Computed values

Ti$_{2}$NbN$_{2}$ (I4/mmm) / r²SCAN / formation energy ΔE$_{cp}$ relative to the most competing phases 32 meV atom⁻¹
barium hafnium sulfide (BaHfS$_{3}$) (P6$_{3}$/mmc) / HSE / calculated energy gap 0.84 eV
Hg2GaF5 (Immm) / GGA-PBE / heat of formation -1.90 eV atom⁻¹
Pm$_{2}$Zn$_{6}$Si$_{3}$ (P$\bar{6}$2m) / r²SCAN / heat of formation -0.46 eV atom⁻¹
Cs2PbCl2F4 (I4/mmm) / GW (G0W0@HSE06) / calculated energy gap 5.86 eV
Cs2UI4Br2 (#139) / r²SCAN+rVV10 / heat of formation -1.58 eV atom⁻¹
Be$_{9}$Al$_{2}$As$_{8}$ (P$\bar{4}$) / diffusion Monte Carlo on cohesion (with LDA's fixed nodes, against r²SCAN) / diffusion Monte Carlo correction to the cohesive energy -0.23 eV atom⁻¹
Zn$_{2}$Mn$_{3}$RuO$_{8}$ (P$\bar{1}$) / r²SCAN (remark: the magnetic order is undecided) / net spin moment 0.21 Bohr magnetons per atom